DFT results

Crystal & Case & Theory & Result \\
\hline
AlCl3 adsorbed on Ru(0001) precovered with 1 ML H in fcc hollows & non-dissociative adsorption, θ = 0.99 nm⁻² & r2SCAN+rVV10 & shortest bond from adsorbate Al to surface Ru 2.78 Å; largest change in Al-Cl bond length on adsorption 0.065 Å \\
Al(N(CH3)2)(EtCp) adsorbed on Al-terminated RuAl(100) & - & rev-vdW-DF2 & shortest bond from adsorbate Al to surface Ru 2.43 Å; shortest bond from adsorbate Al to surface Al 2.67 Å; shortest bond from adsorbate N to surface Al 2.04 Å; longest C-C bond length within the adsorbate 1.53 Å; longest Al-C bond length within the adsorbate 2.21 Å; Al-N bond length within the adsorbate 1.97 Å \\